Calculated properties

With r2SCAN, we obtain for scandium monogermanide (Immm) a number of 3d electrons per scandium atom in filled states of 1.9, a DOS-weighted average of E − E_F over occupied Sc 3d states of -1.98 eV, a number of 4s electrons per germanium atom in filled states of 1.4, a DOS-weighted average of E − E_F over occupied Ge 4s states of -8.72 eV, a number of 4p electrons per germanium atom in filled states of 3.1 and a DOS-weighted average of E − E_F over occupied Ge 4p states of -2.81 eV.
With r²SCAN+rVV10, we obtain for Cs4PbSn3Cl12 (Im-3m) a number of 5p electrons per cesium atom in filled states of 6.0, a Cs 5p-band center vs. VBM (occupied states) of -9.37 eV, a number of 6s electrons per lead atom in filled states of 1.9, a Pb 6s-band center vs. VBM (occupied states) of -8.05 eV, a number of 6p electrons per lead atom in filled states of 1.4 and a number of 5s electrons per tin atom in filled states of 1.9.
With r²SCAN+rVV10, we obtain for NaSnSbTe3 (P3m1) a number of 5s electrons per tin atom in filled states of 1.9, a Sn 5s-band center vs. VBM (occupied states) of -6.01 eV, a number of 5p electrons per tin atom in filled states of 2.0, a number of 5s electrons per antimony atom in filled states of 1.9, a Sb 5s-band center vs. VBM (occupied states) of -8.84 eV and a number of 5p electrons per antimony atom in filled states of 2.7.
With r2SCAN, we obtain for FePt6Ga (P4/mmm) a number of 3d electrons per iron atom in filled states of 6.3, a DOS-weighted average of E − E_F over occupied Fe 3d states of -4.27 eV, a number of 5d electrons per platinum atom in filled states of 9.0, a DOS-weighted average of E − E_F over occupied Pt 5d states of -3.58 eV, a number of 4s electrons per gallium atom in filled states of 1.3 and a DOS-weighted average of E − E_F over occupied Ga 4s states of -6.98 eV.